crystal  symmetry  theory  result
VSb4O12  P1  r²SCAN+U  θ_CW 3.9 K
V2Rh6Pt  C2/m  DFT-r2SCAN  plasma frequency ω_p 3.42 eV; rms Fermi velocity ⟨v_F²⟩^(1/2) 2.35 ×10⁵ m/s; bulk resistivity × electron mean free path 10.9 ×10⁻¹⁶ Ω m²; lowest plasma frequency ω_p 3.14 eV; maximum Drude plasma frequency 3.63 eV; best-axis ρλ 9.47 ×10⁻¹⁶ Ω m²
TiCuAu  I4mm  DFT-r2SCAN  ρ_calc 11.3 g cm⁻³
AuInP2 (gold indium phosphide)  C2/m  DFT-r2SCAN  C44 28.2 GPa; C55 32.7 GPa; C66 36.0 GPa; C15 29.6 GPa; C25 -16.1 GPa; C35 10.9 GPa
Li8PbO6  R-3  DFT-r2SCAN  C11 170 GPa; C12 55.4 GPa; C13 48.9 GPa; C33 173 GPa; C44 62.2 GPa; C14 -1.2 GPa
Ba2CeUO6 (barium cerium uranium oxide)  C2/m  r²SCAN+U  uranium 6d occupation number per atom 1.6; DOS-weighted average of E − E_VBM over occupied U 6d states -5.36 eV; uranium 5f occupation number per atom 2.6; DOS-weighted average of E − E_VBM over occupied U 5f states -3.15 eV; oxygen 2p occupation number per atom 4.8; DOS-weighted average of E − E_VBM over occupied O 2p states -4.36 eV
NbTeO5  P1  r²SCAN + SOC  SOC-induced valence-band spin splitting 8 meV; SOC-induced conduction-band spin splitting 76 meV
TlPuSn2Br8 (thallium plutonium tin bromide)  P-1  r²SCAN+U  V_zz(Tl) -6.72 ×10²¹ V/m²; Tl-site field-gradient asymmetry parameter 0.07; V_zz(Sn) -11.2 ×10²¹ V/m²; Sn-site field-gradient asymmetry parameter 0.19